Calculated properties

According to RPBE//rev-vdW-DF2, the step HCOOH* → CHOH* + O* on TMM-precovered Ru(10$\bar{1}$5) (2.2 TMM/nm²) (1.35 nm² cell, tmm: trimethylenemethane) (remark: the layer has a lower arrangement that the search missed; counts from the reactant's rearranged layer; the search may have missed a lower arrangement of the layer; any barrier to entering the layer is left out) has a saddle-point energy with respect to the gaseous reactant of 0.34 eV. At the RPBE//rev-vdW-DF2 level, the reaction Rh(acac)(cod)* → Rh(cod)* + acac* on Rh(211) precovered with 7.9 O per nm² (1.78 nm² cell, acac: acetylacetonate, cod: 1,5-cyclooctadiene) (remark: any barrier to entering the layer is left out; only an estimate, as no saddle converged) shows a saddle-point energy with respect to the gaseous reactant of 1.21 eV. At the r²SCAN+rVV10 level, perovskite BaTiO3 with 2 Er for Ti and 1 O vacancy in 8 formula units (lowest arrangement found, stress-free, space group P1, pseudocubic axes a ≤ b ≤ c) (remark: not checked against measurements; includes local shifts around the defects) shows a polar displacement parallel to a averaged over titanium sites of 0.117 Å, a mean polar off-centring of titanium along the b axis of 0.117 Å, an avg. Ti polar shift ∥ c of 0.054 Å and a P$_{ionic}$ from formal oxidation states of 17.1 μC/cm². At the DD-r²SCAN level, La on Hf's site in HfZrO4 (space group Pc) (net spin 1 μB at charge 0 and 0 μB at charge -1) (remark: the same atoms are lower as another defect; the host also self-traps holes; from an extrapolated curve; such barriers missed their lab check, and real ones can be far lower) shows a classical h⁺ capture barrier (CCD curve crossing, q$_{initial}$ = -1) of 0.00 eV and a Marcus activation energy for hole capture by the defect in charge state -1 of 0.01 eV. At the HSE06 ΔSCF on r²SCAN+rVV10 geometries level, a surface Ga atom (bonded to 3 N, and to O of the adsorbate; level with the adsorbate-free surface's top heavy atom) beside intact adsorbed W(CO)6 on clean GaN(10$\bar{1}$0) surface (adsorption density 1.01 nm⁻²) (remark: its lab check passed, but had no case like this; its calibration, in a metal, may not carry over; at best metastable, as a reacted form is lower) shows a Ga 2p3/2 binding energy (referenced to the vacuum level of the adsorbate-free surface, calibrated to one measured line) of 1122.00 eV. According to HSE06 hybrid DFT, a Mg dopant on an Al site paired with a Hf dopant on an Al site in α-alumina (charge +1, spin 1/2, about C1 symmetry, nucleus: Mg with 6 O at 1.89 to 2.36 Å, part of the defect, 2.36 Å from the atom with the most spin) (remark: the isotropic part lacks core polarization) has a magnesium-25 hyperfine interaction along the principal axis of weakest coupling of 1.22 MHz, a ²⁵Mg A-tensor eigenvalue ranked second by absolute value of 2.42 MHz and a magnesium-25 hyperfine interaction along the principal axis of strongest coupling of 2.43 MHz. According to transition-state theory on HSE06-D3(BJ)//r²SCAN+rVV10 with a CCSD(T) cluster correction, the etch step (*Ge)2(*GeI)GeI + HF(g) → (*Ge)2(*GeI)GeF + HI(g) (HF replacing I) on germanium (100)-(2×1) with a single iodine on each dimer atom (1.28 nm^2 surface supercell) (remark: r2SCAN+rVV10 missed its lab check on barriers) has a log10 of the pseudo-first-order rate constant in s⁻¹ per free site, from the gas at 1 Torr and 25 °C of -20.0, a log10 of the pseudo-first-order rate constant in s⁻¹ per free site, from the gas at 1 Torr and 250 °C of -10.1, a log10 of the pseudo-first-order rate constant in s⁻¹ per free site, from the gas at 1 Torr and 600 °C of -4.7 and a log10(k/s⁻¹) from the adsorbed state at 25 °C of -13.6. According to rev-vdW-DF2, the band of the antisymmetric Mo-Cl stretch of Cl bonded to Mo (the higher in wavenumber of 2 such; one mode per cell) at the reacting site after the step O-MoCl4* + SiH4 → O-MoHCl3* + SiH3Cl (earlier: MoCl5 binds at O-H and loses Cl as HCl) on α-cristobalite SiO2(101) with 4.9 single silanols per nm² (1.6 nm² cell) (remark: such values missed their lab check in r2SCAN+rVV10; the product may have lower forms; less sure, as it couples to atoms that were held) has a harmonic frequency ω of 402 cm⁻¹. According to G0W0@ωB97X-D3(BJ)//ωB97X-D3(BJ), gaseous RhCl2(NH2) (name: amidodichlororhodium) (remark: not checked against measurements; a ground state's spin is unsure) has an E$_B$ of occupied level 1 (numbered from the HOMO, degenerate levels grouped) of 9.3 eV, an E$_B$ of occupied level 2 (numbered from the HOMO, degenerate levels grouped) of 9.3 eV, an E$_B$ of occupied level 3 (numbered from the HOMO, degenerate levels grouped) of 10.2 eV, an E$_B$ of occupied level 4 (numbered from the HOMO, degenerate levels grouped) of 11.1 eV, an E$_B$ of occupied level 5 (numbered from the HOMO, degenerate levels grouped) of 11.9 eV and an E$_B$ of occupied level 6 (numbered from the HOMO, degenerate levels grouped) of 12.0 eV. According to RPBE//r²SCAN+rVV10, the ligand transfer F* + Al(CH3)3 → CH3* + AlF(CH3)2, which hands CH3 to a top Hf atom (originally bonded to 5 F and 1 O) on amorphous HfO2 with 6.7 F per nm² (1.19 nm² cell) (remark: r2SCAN+rVV10 missed its lab check on barriers; a higher saddle may lie on the way; a lower path may exist; a more strongly bound state lies off this path; one patch of a glass that a learned potential made; the surface is metastable, as it has a lower form) has an overall activation energy with desorption included, taken as the largest climb from any state to a later one of 1.21 eV. According to TASK on r²SCAN+rVV10 geometries, the short-circuited Rh/o-Hf$_{0.5}$Zr$_{0.5}$O$_2$/Rh heterostructure (polar Pca2_1 phase, all layers (111)-oriented) (6 cation planes thick, ordered alloy, fcc Rh strained to fit the film, abrupt single-domain model, polarization counted from cubic fluorite, with 1 O added for each outermost cation at its top interface) (remark: not checked against measurements) has an average electron barrier of the two contacts, poled up minus poled down of 0.09 eV. At the r2SCAN meta-GGA level, Sr on Al's site in luzonite Ga3AlAs4 (space group P-43m) (an ordered alloy) shows a d$_{NN}$(Sr–As) at q = 0 of 2.81 Å and an off-centre displacement of the Sr atom at charge 0 of 0.72 Å. According to r2SCAN meta-GGA, the Σ9 (114)[1-10] symmetric tilt grain boundary in fcc Cu (pulled along its normal at 0 K with the lateral lattice held, 54-site bicrystal 2.5 Å across at its narrowest with boundaries 12 Å apart, 450 eV cutoff, strain counted from the clean bicrystal's length) (remark: a lower structure of the boundary may exist; the cell's two boundaries interact; not fully relaxed) has a maximum void radius (center to nearest nucleus) at 18% strain of 2.9 Å and a largest in-plane relative displacement of adjacent atoms at 18% strain of 1.9 Å. At the BEEF-vdW on rescaled rev-vdW-DF2 geometries level, substitutional H at the Ni site 4.3 Å below the Al-terminated NiAl(100) surface (H sitting off-center within the vacancy, E$_f$ of the vacancy included) (remark: the same calculation in rev-vdW-DF2 missed its lab check on pure metals; the clean slab may be magnetic; run without spin, though it may be magnetic) shows an E$_f$(H_Ni) with μ_H = ½ E(H$_2$, g) and μ_Ni from ferromagnetic bulk Ni of 1.87 eV. According to r²SCAN+rVV10//rev-vdW-DF2, SiOC(CH$_3$)(CHC(CH$_3$)(O))* → acac* + Si* on the Pt(111) surface (acac: acetylacetonate) (remark: the same calculation in rev-vdW-DF2 missed its lab check) has an activation energy from the adsorbed reactant of 1.18 eV. According to HSE06 on r²SCAN geometries, Li_i at the In core of the full 60° dislocation in indium phosphide (InP) (space group F$\bar{4}$3m) (Burgers vector 1/2⟨110⟩, line along ⟨110⟩, glide plane (111), core structure: glide set, with a 5/7 ring and a single period, one defect per 16.7 Å of line) (remark: the same calculation in r2SCAN missed its lab check in Si; only the best place tried, as it's hardly bound or is repelled; includes the potential of a charged line, which depends on the cell) has a dislocation binding energy of the defect with charge +1, positive if attractive of -0.01 eV.